Calculated properties

the product complex of the gas-phase ligand exchange Ir(CH2CHCH2)(CO)3 + SiH3N(CH3)2 → Ir(N(CH3)2)(CO)3 + SiH3CH2CHCH2, singlet / ωB97X-D3(BJ) / r(Ir–C) of the scissile bond: 2.16 Å / MBO of the Ir–C bond that breaks in the reaction: 1.25 / r(Si–N) of the scissile bond: 2.62 Å / MBO of the Si–N bond that breaks in the reaction: 0.12 / r(Ir–N) for the bond made in the reaction: 2.09 Å / Mayer bond order of the new Ir–N bond made by the reaction: 0.55